| crystal | symmetry | method | remark | E − E(P6/mmm ordering) [meV per atom] |
|---|---|---|---|---|
| B4NbTa | Cmmm | N12 | doubtful: it includes the strain energy of another functional's geometry | -0.631 |
| B4MgSi | Immm | TM | doubtful: it includes the strain energy of another functional's geometry | -7.261 |